Computed values

| Compound | Space group | System | Theory | Remark | Result | experimental value |
|---|---|---|---|---|---|---|
| MgSiAs₂O₈ | Amm2, orthorhombic | +2% uniaxial strain parallel to [010] | r2SCAN | - | electron effective mass m* 0.41 m_0 | - |
| Sb₅Ga₂N₇ | R3m, rhombohedral | - | PET-OMat-S (machine-learned potential) | doubtful: it relaxed to a cell whose proportions differ from the given one's by over 8%; without LO-TO splitting | maximum zone-center phonon frequency (no LO-TO splitting) 624 cm^-1 | - |
| SnSi₂ | I4₁/amd, tetragonal | - | optB88-vdW | doubtful | electronic density of states near the Fermi level (within about 0.2 eV) 0.359 states/eV per atom | - |
| beta-tin telluride | - | - | PBEsol | without LO-TO splitting | maximum zone-center phonon frequency (no LO-TO splitting) 31 cm^-1 | zone-centre TO phonon = 3.2 meV (rock salt, 4 K) |